## TaW (Cmmm)
DFT (r2SCAN) results
rigidity modulus: 77 GPa
Young's modulus (Y): 210 GPa

## Na7AgTe4 (P42/nmc)
r²SCAN+rVV10 results
rigidity modulus: 12 GPa
Young's modulus (Y): 32 GPa

## BeAl4B2O10 (Pc)
DFT (r2SCAN) results
rigidity modulus: 137 GPa
Young's modulus (Y): 332 GPa

## Ba2Au2Ge (Cmcm)
DFT (r2SCAN) results
rigidity modulus: 14 GPa
Young's modulus (Y): 37 GPa

## Na5ErMo4O16 (I4_1/a)
DFT (r2SCAN) results
rigidity modulus: 25 GPa
Young's modulus (Y): 65 GPa

## Y2MgPdO6 (P2_1/c)
DFT (r2SCAN) results
rigidity modulus: 84 GPa
Young's modulus (Y): 217 GPa

## LaSc4S6 (Cmcm)
DFT (r2SCAN) results
rigidity modulus: 50 GPa
Young's modulus (Y): 125 GPa

## alpha-W2C (P-3m1)
DFT (r2SCAN) results
rigidity modulus: 163 GPa
Young's modulus (Y): 421 GPa
experiment: W2C (L'3 type, hexagonal, P63/mmc): Young's modulus = 419.72 GPa

## delafossite CoPdO2 (R-3m)
DFT (r2SCAN) results
rigidity modulus: 97 GPa
Young's modulus (Y): 255 GPa

## KNaZn2H2Te2 (P2_1/m)
r²SCAN+rVV10 results
rigidity modulus: 11 GPa
Young's modulus (Y): 26 GPa

## Zr2AuN (P6_3/mmc)
DFT (r2SCAN) results
rigidity modulus: 69 GPa
Young's modulus (Y): 181 GPa

## AgSbTe2 (P4/mmm)
r²SCAN+rVV10 results
rigidity modulus: 23 GPa
Young's modulus (Y): 61 GPa